compound, space group, system, functional, remark, result
Y2S3, Pnma, "(010) surface, 5.7 Å film", GGA-PBEsol, -, ionization potential 5.6 eV
6R-TaS2, R3m, "In_Ta center (site 1 of 2), substitution level 1/8", HSE, -, density of states within about 0.4 eV of the Fermi level 0.343 states/eV per atom
CuSe2Cl, P21/c, "two-dimensional (2D) nanosheet, 1L nanosheet", PBEsol+D3, -, electron affinity 4.7 eV
intermetallic CrIr3(0001), P63/mmc, slab thickness = 6.4 Å, MACE-MPA-0 (machine-learned potential), -, surface energy 2.4 J/m²
intermetallic Zr2RuGa3, P63/mmc, -, r²SCAN+SOC, doubtful: it includes the strain energy of another functional's geometry, energy of formation -0.7 eV per atom
Hf3Ge2 (hafnium germanide), P4/mbm, "Co_Hf center (6-fold site), Co doping level: 8.33%", GGA-PBEsol, -, density of states within about 0.4 eV of the Fermi level 0.633 states/eV per atom
intermetallic PtAgCu5Al(11-20), R3m, slab thickness = 6.2 Å, vdW-DF-C09, -, work function 4.7 eV
Mn2Ag2AsS6(110), C2/m, slab thickness = 15.2 Å, r²SCAN, not the ground state, net moment 0.6 μB per atom
CdZn4SeTe4, R3m, -, r²SCAN, -, hole mass (harmonic mean over directions) 0.307 m_e
LiCu2Si (lithium copper silicide), Fm-3m, "(110) surface plane, slab thickness = 8.0 Å", HSE, doubtful: it includes the strain energy of another functional's geometry, surface energy 1.1 J/m²
Ru2PtCuAl2, P4/mmm, -, r²SCAN+rVV10+SOC, doubtful: it includes the strain energy of another functional's geometry, energy of formation -0.4 eV per atom
Ca2Ir4ZnSi3, P-4m2, "Al substituting for Si (4-fold site), 1 in 9", PET-OMAD-S (machine-learned potential), -, substitution energy 0.2 eV
Nb2CoNi3, P63/mmc, "(10-10) surface, 4.1 Å film", HISS, doubtful, work function 3.9 eV
intermetallic Y2Rh2In(010), Immm, slab thickness = 8.7 Å, HSE, doubtful: it includes the strain energy of another functional's geometry, surface energy 1.5 J/m²
BaMg2AgSi (barium magnesium silver silicide), I4mm, "(100) surface plane, slab thickness = 4.5 Å", HSEsol, -, density of states within about 0.2 eV of the Fermi level 0.397 states/eV per atom
intermetallic ScNi2Al2(100), P4/nmm, slab thickness = 5.7 Å, HSE, -, density of states within about 0.2 eV of the Fermi level 0.513 states/eV per atom
intermetallic Ti6PdSn, Pm-3, "neutral Ti_Sn center, 32-atom supercell, referenced to the pure elements", r²SCAN+D3(BJ)-ATM+SOC, doubtful: it includes the strain energy of another functional's geometry, defect formation energy 1.9 eV
GeSi2, Pmna, "neutral V_Si center (next to 4 Si), 24-atom host supercell", GFN1-xTB (tight binding), -, computed gap between filled and empty levels 0.000 eV
intermetallic Sc6MnBi2, P-62m, -, HSE, -, density of states within about 0.4 eV of the Fermi level 0.460 states/eV per atom
CdHg2S3, Cc, "(010) surface, 6.2 Å film", HLE16, -, ionization potential 7.2 eV
Ca2Ta2O7 (calcium tantalum oxide), C2/m, "Hf_Ta center, substitution level 1/6", HSE, -, computed widest gap near the Fermi level 4.936 eV; computed gap between filled and empty levels 1.221 eV; net spin moment of the cell 1 μB; largest spin moment on one atom 0.473 μB
ScVO3 (scandium vanadium oxide), R-3, "(10-11) surface plane, slab thickness = 8.5 Å", r²SCAN, -, net moment 0.4 μB per atom
Ru2Rh3Pt4, C2/m, "(100) surface, 21.8 Å film", PET-MAD-S 1.6 (machine-learned potential), -, surface energy 2.8 J/m²
Y2PtIn, P4/mmm, "(110) surface, 10.0 Å film", optB88-vdW, doubtful: it includes the strain energy of another functional's geometry, surface energy 1.1 J/m²